DFT results

Calculations on RaSrBr4 (R-3m) with r²SCAN yield a r2SCAN band gap without spin-orbit coupling of 4.81 eV.
With r²SCAN+U, we obtain for trigonal MoCrYO6 (P-31c) an ab-plane hole mass of 8.7 mₑ and a hole effective mass along the c axis of 3.1 mₑ.
With r²SCAN, we obtain for orthorhombic GaCaGe (Imm2) a heat of formation of -0.6 eV per atom.
Calculations on orthorhombic CrScTe4 (Imma) with r²SCAN+rVV10 yield a maximum integrated spin magnetization within an atomic sphere of 3.05 μ_B and an altermagnetic stabilisation energy, min E_other − min E_AM of -60 meV per magnetic atom.
Calculations on Pd4Au4In (I4/mmm) with r²SCAN yield an abs. cross section per particle volume (small sphere in water, 400–700 nm) of 22 μm²/μm³ and an abs. cross section per particle volume (small sphere in water, 700–1350 nm) of 5.3 μm²/μm³.
Calculations on trigonal NpMnI6 (P-31m) with r²SCAN+U+rVV10 yield an in-plane (ab) electron effective mass of 24 mₑ and an electron effective mass along c of 3.9 mₑ.
Calculations on hexagonal Ru3W (P-6m2) with r²SCAN yield a CIELAB lightness L* of 86, a color coordinate a* of 1, a CIE 1976 b* coordinate of -4 and a CIELAB chroma of 4.
Calculations on tetragonal IrSc2Ge2 (P4/mbm) with r²SCAN yield a partial DOS of Sc 3d states at E_F per eV and Sc atom of 0.83, a partial DOS of Ir 5d states at E_F per eV and Ir atom of 0.42, a partial DOS of Ge 4s states at E_F per eV and Ge atom of 0.019 and a partial DOS of Ge 4p states at E_F per eV and Ge atom of 0.12.
With r²SCAN, we obtain for ZrTi2SnC (P4/mmm) a Re ε_r at 633 nm wavelength of 9.2 and an imaginary part of the dielectric function at 633 nm of 18.
With r²SCAN, we obtain for tetragonal Ta3BC2 (I4/mmm) a DOS at the Fermi level (SOC included) of 0.30 per eV per atom and a cohesive energy including spin-orbit coupling of 8.02 eV per atom.
Calculations on trigonal Mn2CaRb3Br9 (P-3m1) with r²SCAN+U+rVV10 yield a mean Bader basin volume V_Bader of Rb of 30.8 Å3, a mean Bader basin volume V_Bader of Ca of 13.0 Å3, a mean Bader basin volume V_Bader of Mn of 11.9 Å3 and a mean Bader basin volume V_Bader of Br of 38.8 Å3.
With r²SCAN+U, we obtain for AgCuPdF6 (P42nm) a partial DOS of Ag 4d states at E_F per eV and Ag atom of 0.67, a partial DOS of Cu 3d states at E_F per eV and Cu atom of 0.063, a partial DOS of Pd 4d states at E_F per eV and Pd atom of 0.45 and a partial DOS of F 2p states at E_F per eV and F atom of 0.10.
With r²SCAN, we obtain for tetragonal Pd8Te (I4/mmm) (remark: metallic, and in good metals electrons carry most of the heat) a bulk-to-shear modulus ratio of 5.60, a longitudinal sound velocity of 4.26 km/s, a S-wave velocity V_S of 1.62 km/s, a mean acoustic wave velocity of 1.83 km/s, a Θ_D of 219 K and a κ_L,min of 0.67 W/(m·K).
With r²SCAN, we obtain for Zr4PdAg (P4/mmm) a theoretical E_g of 0.0 eV.
With r²SCAN shifted to the HSE06 gap, we obtain for cubic HoHO (F-43m) an E_onset (direct absorption, α = 10/μm) of 5.48 eV, an α_dir(589 nm) of 0.00 per μm and a photovoltaic efficiency limit of a 0.5 μm film from direct optical transitions of 0.0 %.
With r²SCAN, we obtain for tetragonal ordered Hf0.5Ti0.5Ag2 (P4/mmm) a mean atomic volume of 18 A^3/atom.